Simulation summary

compound; space group; system; method; remark; energy of substitution [eV]
TiSi2C3; Cm; Ga substituting for Si (site 1 of 4), 1 in 16; HSE06; doubtful: it includes the strain energy of another functional's geometry; 2.59
fergusonite yttrium niobate; -; Ni_{Nb}, 1 in 4; r²SCAN+rVV10; -; 10.56
dititanium carbide; #141; Au_{Ti}, 1 in 16; r²SCAN; -; 2.68
Ba2SrSb2; P-3m1; Bi substituting for Sb, 1 in 12; HSE06; doubtful: it includes the strain energy of another functional's geometry; 0.28
CdHg3Se3Te; #160; Zn_{Hg}, 1 in 12; PET-OMat-S (machine-learned potential); -; -0.83
chalcopyrite-type zinc germanium phosphide; -; Pb_{Zn}, 1 in 8; r²SCAN+SOC; -; 3.15
As2SSe2; #12; Sb_{Se} (3-fold site), 1 in 12; HSE06+D3(BJ); doubtful: it includes the strain energy of another functional's geometry; 1.20
CaPtAl4; P21/m; In substituting for Al (4-fold site), 1 in 16; HSE06; doubtful: it includes the strain energy of another functional's geometry; 0.70
HfZr3Al2C2; #156; N_{C} (next to 6 Zr), 1 in 8; SevenNet-l3i5 (machine-learned potential); -; -1.80
sodium tetraselenide; #122; Te_{Se} (4-fold site), 1 in 32; PBEsol; -; 0.29
Mg3CdZn4S8; #156; Bi_{Mg} (site 1 of 3), 1 in 9; r²SCAN; -; 4.53
CaF2-type platinum dialuminide; -; Sb_{Pt}, 1 in 16; TM; doubtful: it includes the strain energy of another functional's geometry; 2.09
delafossite AgAlO2; R-3m; Zn substituting for Ag, 1 in 7; r²SCAN; -; 0.16
NaLaTl2I6; #146; Cd_{Na}, 1 in 4; PBEsol; -; 2.57
NbRhSi; #62; Au_{Rh}, 1 in 8; SevenNet-0 (machine-learned potential); -; 1.68
MgRh2PtB; #123; C_{B}, 1 in 8; PBEsol; -; 0.91
Mg2NiO4; #74; Au_{Ni}, 1 in 8; HSE06; doubtful: it includes the strain energy of another functional's geometry; 2.97
RuAgO4; #15; Co_{Ru}, 1 in 4; TM; doubtful: it includes the strain energy of another functional's geometry; 1.65
D022 VPt3; -; Ir_{V}, 1 in 8; r²SCAN; -; 1.95
bismuth oxytelluride; #139; Be_{Bi}, 1 in 10; r²SCAN+D3(BJ)-ATM+SOC; doubtful: it includes the strain energy of another functional's geometry; -1.34
La3Al4Ge2; #12; Sn_{Ge}, 1 in 6; HSE06; -; 0.32
1T-titanium disulfide; #164; Pt_{Ti}, 1 in 9; r²SCAN; doubtful: it includes the strain energy of another functional's geometry; 3.71
Cr6AlP; #200; Se_{P}, 1 in 4; MS-PBEl; -; 2.03
Sc2Rh4ZnSn; #166; Li_{Zn}, 1 in 4; r²SCAN+rVV10; -; 0.86
Cd6ZnSTe6; P1; Cu substituting for Cd (site 3 of 6), 1 in 12; PET-OMat-S (machine-learned potential); -; 0.95
MnFePd3Ni3; #99; Ag_{Mn}, 1 in 4; LDA; doubtful: it includes the strain energy of another functional's geometry; 0.34
t-lanthanum niobate; -; As_{Nb}, 1 in 10; r²SCAN; -; 4.98
Y4CNSe2; #10; S_{N}, 1 in 4; r²SCAN; -; -0.83
chalcopyrite silver indium selenide; #122; Hg_{In}, 1 in 10; optB86b-vdW; doubtful: it includes the strain energy of another functional's geometry; 1.45
Cu2HgGeS2Se2; #42; In_{Hg}, 1 in 4; r²SCAN+rVV10; -; -0.20
T′-La2CuO4; I4/mmm; Re substituting for Cu, 1 in 5; r²SCAN; doubtful: the run may have ended in a false, metastable or unconverged electronic or spin state; -0.48
kotulskite (PdTe); P63/mmc; Se substituting for Te, 1 in 16; BEEF-vdW; -; 0.25